Computed values

1. SiHCl3 adsorbate on a clean bixbyite Y2O3(111) slab, molecular adsorption, coverage 0.52 nm⁻²: r²SCAN+rVV10 (remark: at best metastable, as a reacted form is lower in r2SCAN+rVV10) shortest Cl(adsorbate)-Y(surface) bond length 2.85 Å, shortest H(adsorbate)-Y(surface) bond length 2.32 Å, shortest Si(adsorbate)-O(surface) bond length 1.66 Å, largest change in Si-Cl bond length on adsorption 0.258 Å, largest change in Si-H bond length on adsorption 0.097 Å